Simulation summary

r²SCAN predicts that triclinic tungsten(VI) oxide [P-1] has a κ<sub>ph</sub>,a (300 K, r2SCAN BTE) of 8.69 W/m·K, a κ<sub>ph</sub>(300 K) parallel to b from the Peierls–Boltzmann equation at the r²SCAN level of 6.66 W/m·K, a phonon thermal conductivity along the c axis at 300 K from r2SCAN Boltzmann transport calculations of 5.45 W/m·K, a thermal-conductivity-weighted median phonon mean free path at 300 K from r2SCAN BTE calculations of 14.4 nm, a lattice contribution to the thermal conductivity at 300 K (directional average, single isotope per element, r2SCAN + BTE) of 6.94 W/m·K and a Γ<sub>4ph</sub>/Γ<sub>total</sub> of heat-carrying phonons at 300 K (r2SCAN, BTE) of 6.7 %.
r²SCAN predicts that magnesium cobaltite (MgCo<sub>2</sub>O<sub>4</sub>) [P4<sub>1</sub>22] (remark: without scattering by spins) has a κ<sub>ph</sub>,a (300 K, r2SCAN BTE) of 30.45 W/m·K, a κ<sub>ph</sub>(300 K) parallel to b from the Peierls–Boltzmann equation at the r²SCAN level of 30.45 W/m·K, a phonon thermal conductivity along the c axis at 300 K from r2SCAN Boltzmann transport calculations of 32.07 W/m·K, a lattice contribution to the thermal conductivity at 300 K (directional average, single isotope per element, r2SCAN + BTE) of 31.20 W/m·K and a maximum directional lattice thermal conductivity at 300 K from the Boltzmann transport equation with r2SCAN of 32.07 W/m·K.
r2SCAN+rVV10 gives WMo3S8 [Pmmn] a κ<sub>ph</sub>,a (300 K, r2SCAN BTE) of 3.65 W/m·K, a κ<sub>ph</sub>(300 K) parallel to b from the Peierls–Boltzmann equation at the r²SCAN level of 66.71 W/m·K, a phonon thermal conductivity along the c axis at 300 K from r2SCAN Boltzmann transport calculations of 69.81 W/m·K, a thermal-conductivity-weighted median phonon mean free path at 300 K from r2SCAN BTE calculations of 165.5 nm, a lattice contribution to the thermal conductivity at 300 K (directional average, single isotope per element, r2SCAN + BTE) of 52.24 W/m·K and a Γ<sub>4ph</sub>/Γ<sub>total</sub> of heat-carrying phonons at 300 K (r2SCAN, BTE) of 1.6 %.
r²SCAN predicts that ordered MgSn<sub>0.5</sub>Si<sub>0.5</sub>N<sub>2</sub> [I-42m] has a κ<sub>ph</sub>,a (300 K, r2SCAN BTE) of 53.08 W/m·K, a κ<sub>ph</sub>(300 K) parallel to b from the Peierls–Boltzmann equation at the r²SCAN level of 53.08 W/m·K, a phonon thermal conductivity along the c axis at 300 K from r2SCAN Boltzmann transport calculations of 41.86 W/m·K, a thermal-conductivity-weighted median phonon mean free path at 300 K from r2SCAN BTE calculations of 213.5 nm, a lattice contribution to the thermal conductivity at 300 K (directional average, single isotope per element, r2SCAN + BTE) of 55.24 W/m·K and a Γ<sub>4ph</sub>/Γ<sub>total</sub> of heat-carrying phonons at 300 K (r2SCAN, BTE) of 1.6 %.
r2SCAN+rVV10 gives RhSiSe [Pbca] a κ<sub>ph</sub>,a (300 K, r2SCAN BTE) of 14.62 W/m·K, a κ<sub>ph</sub>(300 K) parallel to b from the Peierls–Boltzmann equation at the r²SCAN level of 23.69 W/m·K, a phonon thermal conductivity along the c axis at 300 K from r2SCAN Boltzmann transport calculations of 18.35 W/m·K, a thermal-conductivity-weighted median phonon mean free path at 300 K from r2SCAN BTE calculations of 99.8 nm, a lattice contribution to the thermal conductivity at 300 K (directional average, single isotope per element, r2SCAN + BTE) of 19.77 W/m·K and a Γ<sub>4ph</sub>/Γ<sub>total</sub> of heat-carrying phonons at 300 K (r2SCAN, BTE) of 2.1 %.
r²SCAN predicts that CaAs<sub>2</sub>O<sub>6</sub> [C2/c] has a κ<sub>ph</sub>,a (300 K, r2SCAN BTE) of 1.96 W/m·K, a κ<sub>ph</sub>(300 K) parallel to b from the Peierls–Boltzmann equation at the r²SCAN level of 1.57 W/m·K, a phonon thermal conductivity along the c axis at 300 K from r2SCAN Boltzmann transport calculations of 3.54 W/m·K, a thermal-conductivity-weighted median phonon mean free path at 300 K from r2SCAN BTE calculations of 4.2 nm, a lattice contribution to the thermal conductivity at 300 K (directional average, single isotope per element, r2SCAN + BTE) of 2.29 W/m·K and a Γ<sub>4ph</sub>/Γ<sub>total</sub> of heat-carrying phonons at 300 K (r2SCAN, BTE) of 29.9 %.
r²SCAN predicts that Hg2Ge2AsP3 [C2] (remark: without scattering by electrons) has a κ<sub>ph</sub>,a (300 K, r2SCAN BTE) of 1.89 W/m·K, a κ<sub>ph</sub>(300 K) parallel to b from the Peierls–Boltzmann equation at the r²SCAN level of 1.86 W/m·K, a phonon thermal conductivity along the c axis at 300 K from r2SCAN Boltzmann transport calculations of 1.98 W/m·K, a lattice contribution to the thermal conductivity at 300 K (directional average, single isotope per element, r2SCAN + BTE) of 1.89 W/m·K and a maximum directional lattice thermal conductivity at 300 K from the Boltzmann transport equation with r2SCAN of 2.00 W/m·K.
r²SCAN gives Cs<sub>4</sub>ZnGa<sub>2</sub>SnTe<sub>8</sub> [P2] a κ<sub>ph</sub>,a (300 K, r2SCAN BTE) of 0.28 W/m·K, a κ<sub>ph</sub>(300 K) parallel to b from the Peierls–Boltzmann equation at the r²SCAN level of 0.20 W/m·K, a phonon thermal conductivity along the c axis at 300 K from r2SCAN Boltzmann transport calculations of 0.64 W/m·K, a thermal-conductivity-weighted median phonon mean free path at 300 K from r2SCAN BTE calculations of 3.1 nm, a lattice contribution to the thermal conductivity at 300 K (directional average, single isotope per element, r2SCAN + BTE) of 0.35 W/m·K and a Γ<sub>4ph</sub>/Γ<sub>total</sub> of heat-carrying phonons at 300 K (r2SCAN, BTE) of 22.9 %.
r²SCAN gives α-tin(II) telluride a κ<sub>ph</sub>,a (300 K, r2SCAN BTE) of 1.94 W/m·K, a κ<sub>ph</sub>(300 K) parallel to b from the Peierls–Boltzmann equation at the r²SCAN level of 1.94 W/m·K, a phonon thermal conductivity along the c axis at 300 K from r2SCAN Boltzmann transport calculations of 1.61 W/m·K, a thermal-conductivity-weighted median phonon mean free path at 300 K from r2SCAN BTE calculations of 5.5 nm, a lattice contribution to the thermal conductivity at 300 K (directional average, single isotope per element, r2SCAN + BTE) of 1.85 W/m·K and a Γ<sub>4ph</sub>/Γ<sub>total</sub> of heat-carrying phonons at 300 K (r2SCAN, BTE) of 24.2 %. Experimentally, SnTe (Fm-3m) has a thermal conductivity of 9.1 W/(m K) (300 K).
r²SCAN predicts that Cs3Al3OSe4S [P21/c] has a κ<sub>ph</sub>,a (300 K, r2SCAN BTE) of 0.25 W/m·K, a κ<sub>ph</sub>(300 K) parallel to b from the Peierls–Boltzmann equation at the r²SCAN level of 0.40 W/m·K, a phonon thermal conductivity along the c axis at 300 K from r2SCAN Boltzmann transport calculations of 0.56 W/m·K, a thermal-conductivity-weighted median phonon mean free path at 300 K from r2SCAN BTE calculations of 1.1 nm, a lattice contribution to the thermal conductivity at 300 K (directional average, single isotope per element, r2SCAN + BTE) of 0.38 W/m·K and a Γ<sub>4ph</sub>/Γ<sub>total</sub> of heat-carrying phonons at 300 K (r2SCAN, BTE) of 18.0 %.
r²SCAN gives GaAlTeO<sub>6</sub> [Cmmm] a κ<sub>ph</sub>,a (300 K, r2SCAN BTE) of 25.32 W/m·K, a κ<sub>ph</sub>(300 K) parallel to b from the Peierls–Boltzmann equation at the r²SCAN level of 23.19 W/m·K, a phonon thermal conductivity along the c axis at 300 K from r2SCAN Boltzmann transport calculations of 26.98 W/m·K, a thermal-conductivity-weighted median phonon mean free path at 300 K from r2SCAN BTE calculations of 81.7 nm, a lattice contribution to the thermal conductivity at 300 K (directional average, single isotope per element, r2SCAN + BTE) of 25.72 W/m·K and a Γ<sub>4ph</sub>/Γ<sub>total</sub> of heat-carrying phonons at 300 K (r2SCAN, BTE) of 2.4 %.
r2SCAN+rVV10 gives Bi<sub>2</sub>In<sub>4</sub>S<sub>9</sub> [P2<sub>1</sub>/m] a κ<sub>ph</sub>,a (300 K, r2SCAN BTE) of 0.52 W/m·K, a κ<sub>ph</sub>(300 K) parallel to b from the Peierls–Boltzmann equation at the r²SCAN level of 1.46 W/m·K, a phonon thermal conductivity along the c axis at 300 K from r2SCAN Boltzmann transport calculations of 0.53 W/m·K, a thermal-conductivity-weighted median phonon mean free path at 300 K from r2SCAN BTE calculations of 5.7 nm, a lattice contribution to the thermal conductivity at 300 K (directional average, single isotope per element, r2SCAN + BTE) of 0.84 W/m·K and a Γ<sub>4ph</sub>/Γ<sub>total</sub> of heat-carrying phonons at 300 K (r2SCAN, BTE) of 15.0 %.
r2SCAN+rVV10 gives ordered Hg<sub>0.5</sub>Zn<sub>0.5</sub>Se [P3<sub>2</sub>21] a κ<sub>ph</sub>,a (300 K, r2SCAN BTE) of 1.57 W/m·K, a κ<sub>ph</sub>(300 K) parallel to b from the Peierls–Boltzmann equation at the r²SCAN level of 1.57 W/m·K, a phonon thermal conductivity along the c axis at 300 K from r2SCAN Boltzmann transport calculations of 1.13 W/m·K, a thermal-conductivity-weighted median phonon mean free path at 300 K from r2SCAN BTE calculations of 40.4 nm, a lattice contribution to the thermal conductivity at 300 K (directional average, single isotope per element, r2SCAN + BTE) of 1.43 W/m·K and a Γ<sub>4ph</sub>/Γ<sub>total</sub> of heat-carrying phonons at 300 K (r2SCAN, BTE) of 13.1 %.
r²SCAN gives MgSn(PO4)2 [C2/m] a κ<sub>ph</sub>,a (300 K, r2SCAN BTE) of 8.31 W/m·K, a κ<sub>ph</sub>(300 K) parallel to b from the Peierls–Boltzmann equation at the r²SCAN level of 10.58 W/m·K, a phonon thermal conductivity along the c axis at 300 K from r2SCAN Boltzmann transport calculations of 5.32 W/m·K, a thermal-conductivity-weighted median phonon mean free path at 300 K from r2SCAN BTE calculations of 28.7 nm, a lattice contribution to the thermal conductivity at 300 K (directional average, single isotope per element, r2SCAN + BTE) of 8.21 W/m·K and a Γ<sub>4ph</sub>/Γ<sub>total</sub> of heat-carrying phonons at 300 K (r2SCAN, BTE) of 5.7 %.
r²SCAN gives GaAl3O6 [P-1] a κ<sub>ph</sub>,a (300 K, r2SCAN BTE) of 19.82 W/m·K, a κ<sub>ph</sub>(300 K) parallel to b from the Peierls–Boltzmann equation at the r²SCAN level of 24.45 W/m·K, a phonon thermal conductivity along the c axis at 300 K from r2SCAN Boltzmann transport calculations of 22.56 W/m·K, a thermal-conductivity-weighted median phonon mean free path at 300 K from r2SCAN BTE calculations of 94.6 nm, a lattice contribution to the thermal conductivity at 300 K (directional average, single isotope per element, r2SCAN + BTE) of 22.48 W/m·K and a Γ<sub>4ph</sub>/Γ<sub>total</sub> of heat-carrying phonons at 300 K (r2SCAN, BTE) of 2.6 %.
r²SCAN predicts that ordered Ta<sub>0.5</sub>Nb<sub>0.5</sub>O<sub>2</sub> [C2/m] has a κ<sub>ph</sub>,a (300 K, r2SCAN BTE) of 9.92 W/m·K, a κ<sub>ph</sub>(300 K) parallel to b from the Peierls–Boltzmann equation at the r²SCAN level of 14.79 W/m·K, a phonon thermal conductivity along the c axis at 300 K from r2SCAN Boltzmann transport calculations of 9.54 W/m·K, a thermal-conductivity-weighted median phonon mean free path at 300 K from r2SCAN BTE calculations of 59.3 nm, a lattice contribution to the thermal conductivity at 300 K (directional average, single isotope per element, r2SCAN + BTE) of 11.30 W/m·K and a Γ<sub>4ph</sub>/Γ<sub>total</sub> of heat-carrying phonons at 300 K (r2SCAN, BTE) of 4.0 %.
r²SCAN predicts that B1 magnesium selenide has a κ<sub>ph</sub>,a (300 K, r2SCAN BTE) of 10.68 W/m·K, a κ<sub>ph</sub>(300 K) parallel to b from the Peierls–Boltzmann equation at the r²SCAN level of 10.68 W/m·K, a phonon thermal conductivity along the c axis at 300 K from r2SCAN Boltzmann transport calculations of 10.68 W/m·K, a thermal-conductivity-weighted median phonon mean free path at 300 K from r2SCAN BTE calculations of 85.6 nm, a lattice contribution to the thermal conductivity at 300 K (directional average, single isotope per element, r2SCAN + BTE) of 11.04 W/m·K and a Γ<sub>4ph</sub>/Γ<sub>total</sub> of heat-carrying phonons at 300 K (r2SCAN, BTE) of 20.6 %.
r²SCAN gives 2H-cuprous aluminate [P6<sub>3</sub>/mmc] a κ<sub>ph</sub>,a (300 K, r2SCAN BTE) of 56.22 W/m·K, a κ<sub>ph</sub>(300 K) parallel to b from the Peierls–Boltzmann equation at the r²SCAN level of 56.22 W/m·K, a phonon thermal conductivity along the c axis at 300 K from r2SCAN Boltzmann transport calculations of 79.10 W/m·K, a thermal-conductivity-weighted median phonon mean free path at 300 K from r2SCAN BTE calculations of 77.6 nm, a lattice contribution to the thermal conductivity at 300 K (directional average, single isotope per element, r2SCAN + BTE) of 64.85 W/m·K and a Γ<sub>4ph</sub>/Γ<sub>total</sub> of heat-carrying phonons at 300 K (r2SCAN, BTE) of 8.5 %. In the lab, CuAlO2 (delafossite, R-3m) shows a thermal conductivity of 3.5 W/(m K) (298 K).
r²SCAN predicts that rhombohedral yttrium oxyfluoride [R-3m] has a κ<sub>ph</sub>,a (300 K, r2SCAN BTE) of 8.44 W/m·K, a κ<sub>ph</sub>(300 K) parallel to b from the Peierls–Boltzmann equation at the r²SCAN level of 8.44 W/m·K, a phonon thermal conductivity along the c axis at 300 K from r2SCAN Boltzmann transport calculations of 5.85 W/m·K, a thermal-conductivity-weighted median phonon mean free path at 300 K from r2SCAN BTE calculations of 20.3 nm, a lattice contribution to the thermal conductivity at 300 K (directional average, single isotope per element, r2SCAN + BTE) of 7.58 W/m·K and a Γ<sub>4ph</sub>/Γ<sub>total</sub> of heat-carrying phonons at 300 K (r2SCAN, BTE) of 5.6 %.
r²SCAN predicts that La<sub>3</sub>BiO<sub>7</sub> [Cmcm] has a κ<sub>ph</sub>,a (300 K, r2SCAN BTE) of 2.38 W/m·K, a κ<sub>ph</sub>(300 K) parallel to b from the Peierls–Boltzmann equation at the r²SCAN level of 3.00 W/m·K, a phonon thermal conductivity along the c axis at 300 K from r2SCAN Boltzmann transport calculations of 4.30 W/m·K, a thermal-conductivity-weighted median phonon mean free path at 300 K from r2SCAN BTE calculations of 35.4 nm, a lattice contribution to the thermal conductivity at 300 K (directional average, single isotope per element, r2SCAN + BTE) of 3.23 W/m·K and a Γ<sub>4ph</sub>/Γ<sub>total</sub> of heat-carrying phonons at 300 K (r2SCAN, BTE) of 15.6 %.
r2SCAN+rVV10 predicts that SrPb4Se5 [R-3m] has a κ<sub>ph</sub>,a (300 K, r2SCAN BTE) of 1.01 W/m·K, a κ<sub>ph</sub>(300 K) parallel to b from the Peierls–Boltzmann equation at the r²SCAN level of 1.01 W/m·K, a phonon thermal conductivity along the c axis at 300 K from r2SCAN Boltzmann transport calculations of 0.94 W/m·K, a thermal-conductivity-weighted median phonon mean free path at 300 K from r2SCAN BTE calculations of 10.4 nm, a lattice contribution to the thermal conductivity at 300 K (directional average, single isotope per element, r2SCAN + BTE) of 0.99 W/m·K and a Γ<sub>4ph</sub>/Γ<sub>total</sub> of heat-carrying phonons at 300 K (r2SCAN, BTE) of 12.4 %.
r²SCAN gives In2Ga4O9 [P-3c1] a κ<sub>ph</sub>,a (300 K, r2SCAN BTE) of 6.34 W/m·K, a κ<sub>ph</sub>(300 K) parallel to b from the Peierls–Boltzmann equation at the r²SCAN level of 6.34 W/m·K, a phonon thermal conductivity along the c axis at 300 K from r2SCAN Boltzmann transport calculations of 8.68 W/m·K, a thermal-conductivity-weighted median phonon mean free path at 300 K from r2SCAN BTE calculations of 43.6 nm, a lattice contribution to the thermal conductivity at 300 K (directional average, single isotope per element, r2SCAN + BTE) of 7.19 W/m·K and a Γ<sub>4ph</sub>/Γ<sub>total</sub> of heat-carrying phonons at 300 K (r2SCAN, BTE) of 7.0 %.
r²SCAN predicts that Li2BeSiO4 [P21/c] has a κ<sub>ph</sub>,a (300 K, r2SCAN BTE) of 13.56 W/m·K, a κ<sub>ph</sub>(300 K) parallel to b from the Peierls–Boltzmann equation at the r²SCAN level of 13.00 W/m·K, a phonon thermal conductivity along the c axis at 300 K from r2SCAN Boltzmann transport calculations of 12.52 W/m·K, a thermal-conductivity-weighted median phonon mean free path at 300 K from r2SCAN BTE calculations of 59.1 nm, a lattice contribution to the thermal conductivity at 300 K (directional average, single isotope per element, r2SCAN + BTE) of 13.19 W/m·K and a Γ<sub>4ph</sub>/Γ<sub>total</sub> of heat-carrying phonons at 300 K (r2SCAN, BTE) of 10.6 %.
r2SCAN+rVV10 predicts that AgAuAs<sub>2</sub>Te<sub>2</sub> [C2] has a κ<sub>ph</sub>,a (300 K, r2SCAN BTE) of 2.03 W/m·K, a κ<sub>ph</sub>(300 K) parallel to b from the Peierls–Boltzmann equation at the r²SCAN level of 1.01 W/m·K, a phonon thermal conductivity along the c axis at 300 K from r2SCAN Boltzmann transport calculations of 1.51 W/m·K, a thermal-conductivity-weighted median phonon mean free path at 300 K from r2SCAN BTE calculations of 30.6 nm, a lattice contribution to the thermal conductivity at 300 K (directional average, single isotope per element, r2SCAN + BTE) of 1.51 W/m·K and a Γ<sub>4ph</sub>/Γ<sub>total</sub> of heat-carrying phonons at 300 K (r2SCAN, BTE) of 15.4 %.
r2SCAN+rVV10 gives B8 magnesium telluride a κ<sub>ph</sub>,a (300 K, r2SCAN BTE) of 2.52 W/m·K, a κ<sub>ph</sub>(300 K) parallel to b from the Peierls–Boltzmann equation at the r²SCAN level of 2.52 W/m·K, a phonon thermal conductivity along the c axis at 300 K from r2SCAN Boltzmann transport calculations of 3.75 W/m·K, a thermal-conductivity-weighted median phonon mean free path at 300 K from r2SCAN BTE calculations of 14.0 nm, a lattice contribution to the thermal conductivity at 300 K (directional average, single isotope per element, r2SCAN + BTE) of 2.97 W/m·K and a Γ<sub>4ph</sub>/Γ<sub>total</sub> of heat-carrying phonons at 300 K (r2SCAN, BTE) of 8.1 %.
r2SCAN+rVV10 gives TlCu<sub>3</sub>In<sub>6</sub>SiTe<sub>13</sub> [P1] a κ<sub>ph</sub>,a (300 K, r2SCAN BTE) of 0.83 W/m·K, a κ<sub>ph</sub>(300 K) parallel to b from the Peierls–Boltzmann equation at the r²SCAN level of 0.77 W/m·K, a phonon thermal conductivity along the c axis at 300 K from r2SCAN Boltzmann transport calculations of 0.73 W/m·K, a thermal-conductivity-weighted median phonon mean free path at 300 K from r2SCAN BTE calculations of 63.5 nm, a lattice contribution to the thermal conductivity at 300 K (directional average, single isotope per element, r2SCAN + BTE) of 0.77 W/m·K and a Γ<sub>4ph</sub>/Γ<sub>total</sub> of heat-carrying phonons at 300 K (r2SCAN, BTE) of 16.0 %.
r2SCAN+rVV10 predicts that beryllium selenate (BeSeO<sub>4</sub>) [C222<sub>1</sub>] has a κ<sub>ph</sub>,a (300 K, r2SCAN BTE) of 6.59 W/m·K, a κ<sub>ph</sub>(300 K) parallel to b from the Peierls–Boltzmann equation at the r²SCAN level of 6.05 W/m·K, a phonon thermal conductivity along the c axis at 300 K from r2SCAN Boltzmann transport calculations of 8.20 W/m·K, a thermal-conductivity-weighted median phonon mean free path at 300 K from r2SCAN BTE calculations of 28.6 nm, a lattice contribution to the thermal conductivity at 300 K (directional average, single isotope per element, r2SCAN + BTE) of 6.99 W/m·K and a Γ<sub>4ph</sub>/Γ<sub>total</sub> of heat-carrying phonons at 300 K (r2SCAN, BTE) of 26.5 %.
r²SCAN gives NaCa2Mg2V3O12 [I41/acd] a κ<sub>ph</sub>,a (300 K, r2SCAN BTE) of 3.36 W/m·K, a κ<sub>ph</sub>(300 K) parallel to b from the Peierls–Boltzmann equation at the r²SCAN level of 3.36 W/m·K, a phonon thermal conductivity along the c axis at 300 K from r2SCAN Boltzmann transport calculations of 3.25 W/m·K, a thermal-conductivity-weighted median phonon mean free path at 300 K from r2SCAN BTE calculations of 25.1 nm, a lattice contribution to the thermal conductivity at 300 K (directional average, single isotope per element, r2SCAN + BTE) of 3.33 W/m·K and a Γ<sub>4ph</sub>/Γ<sub>total</sub> of heat-carrying phonons at 300 K (r2SCAN, BTE) of 6.3 %.
r2SCAN+rVV10 predicts that rock-salt lead(II) telluride [Fm-3m] has a κ<sub>ph</sub>,a (300 K, r2SCAN BTE) of 1.77 W/m·K, a κ<sub>ph</sub>(300 K) parallel to b from the Peierls–Boltzmann equation at the r²SCAN level of 1.77 W/m·K, a phonon thermal conductivity along the c axis at 300 K from r2SCAN Boltzmann transport calculations of 1.77 W/m·K, a thermal-conductivity-weighted median phonon mean free path at 300 K from r2SCAN BTE calculations of 4.8 nm, a lattice contribution to the thermal conductivity at 300 K (directional average, single isotope per element, r2SCAN + BTE) of 1.78 W/m·K and a Γ<sub>4ph</sub>/Γ<sub>total</sub> of heat-carrying phonons at 300 K (r2SCAN, BTE) of 20.0 %. In experiments on PbTe (Fm-3m), the thermal conductivity is 2.3 W/(m K) (NaCl type, 298 K, approximate) and the thermal conductivity is 0.022 W/(cm K) (300 K, lattice part).
r²SCAN gives CsAgIn<sub>2</sub>Te<sub>4</sub> [C2/c] a κ<sub>ph</sub>,a (300 K, r2SCAN BTE) of 0.41 W/m·K, a κ<sub>ph</sub>(300 K) parallel to b from the Peierls–Boltzmann equation at the r²SCAN level of 0.37 W/m·K, a phonon thermal conductivity along the c axis at 300 K from r2SCAN Boltzmann transport calculations of 0.22 W/m·K, a thermal-conductivity-weighted median phonon mean free path at 300 K from r2SCAN BTE calculations of 21.9 nm, a lattice contribution to the thermal conductivity at 300 K (directional average, single isotope per element, r2SCAN + BTE) of 0.33 W/m·K and a Γ<sub>4ph</sub>/Γ<sub>total</sub> of heat-carrying phonons at 300 K (r2SCAN, BTE) of 20.1 %.
r2SCAN+rVV10 gives bismuth disulfide (BiS<sub>2</sub>) [C2/m] a κ<sub>ph</sub>,a (300 K, r2SCAN BTE) of 1.60 W/m·K, a κ<sub>ph</sub>(300 K) parallel to b from the Peierls–Boltzmann equation at the r²SCAN level of 2.47 W/m·K, a phonon thermal conductivity along the c axis at 300 K from r2SCAN Boltzmann transport calculations of 1.11 W/m·K, a thermal-conductivity-weighted median phonon mean free path at 300 K from r2SCAN BTE calculations of 18.8 nm, a lattice contribution to the thermal conductivity at 300 K (directional average, single isotope per element, r2SCAN + BTE) of 1.60 W/m·K and a Γ<sub>4ph</sub>/Γ<sub>total</sub> of heat-carrying phonons at 300 K (r2SCAN, BTE) of 14.0 %.
r2SCAN+rVV10 predicts that PtSiS [Pbca] has a κ<sub>ph</sub>,a (300 K, r2SCAN BTE) of 32.30 W/m·K, a κ<sub>ph</sub>(300 K) parallel to b from the Peierls–Boltzmann equation at the r²SCAN level of 30.70 W/m·K, a phonon thermal conductivity along the c axis at 300 K from r2SCAN Boltzmann transport calculations of 21.41 W/m·K, a thermal-conductivity-weighted median phonon mean free path at 300 K from r2SCAN BTE calculations of 194.7 nm, a lattice contribution to the thermal conductivity at 300 K (directional average, single isotope per element, r2SCAN + BTE) of 28.79 W/m·K and a Γ<sub>4ph</sub>/Γ<sub>total</sub> of heat-carrying phonons at 300 K (r2SCAN, BTE) of 3.5 %.